DFT results

monoclinic HfO2, complex of a tantalum-on-hafnium substitution and an yttrium-on-hafnium substitution; HSE06; total magnetisation (charge state +1) 1 Bohr magnetons; total magnetisation (charge state 0) 0 Bohr magnetons; total magnetisation (charge state -1) 1 Bohr magnetons; total magnetisation (charge state -2) 2 Bohr magnetons